DFT results

cleavage of CH3N(CH3)CH2C(CH3)O* into CH3N(CH3)CHC(CH3)O* and H* on Al/Cu-terminated η2-CuAl(001) (setting with b shortest and a longest) by rev-vdW-DF2 (remark: a much lower path may exist) -> r(C···H) of the scissile bond in the transition structure 1.48 Å, ν_imag of the transition state (magnitude, slab frozen) 810 1/cm, net Bader charge of the adsorbate at the transition state -0.86 e, zero-point energy contribution to the forward activation barrier -0.20 eV
Mo3Al [Pm-3n], C migration by the interstitial mechanism, at the highest saddle for diffusion in three dimensions, C next to 3 Mo and 2 Al by DFT-r2SCAN -> ħω of C (softer of two modes perpendicular to the path, fixed host) 41 meV, vibrational quantum of C for the higher of two modes orthogonal to the reaction coordinate (rigid host) 93 meV